| formula | symmetry | case | theory | result |
|---|---|---|---|---|
| Fe₂CoPd | P4/mmm | - | GGA-PBEsol | lowest optical phonon at the zone centre (negative if imaginary) 121.4 cm⁻¹ |
| tetragonal SrTiO3 | I4/mcm | neutral Sr vacancy, 40-atom cell, from the pure elements | MACE-MPA-0 (machine-learned potential) | formation energy 7.7 eV |